crystal & functional & remark & adsorption energy (negative values indicate binding) [eV] & formation energy w.r.t. CH$_{4}$(g) + H$_{2}$O(g) + H$_{2}$(g) [eV] \\
\hline
CHCOH/Rh(111) adsorption system & RPBE//rev-vdW-DF2 & the same calculation in rev-vdW-DF2 missed its lab check & -2.62 & 3.02 \\